[derived from AMSET without the carriers' screening of phonons (r2SCAN's bands fitted to HSE06's, with spin-orbit coupling), and from the phonons' Boltzmann equation (r2SCAN+rVV10)] Ga4GeAs2Se [I-42m]: dimensionless figure of merit at 600 K, optimized over hole concentration, with the phonon thermal conductivity scaled from 300 K = 0.231
[r2SCAN meta-GGA] SrCa2O3 [P-3m1]: G = 72 GPa, elastic modulus (E) = 176 GPa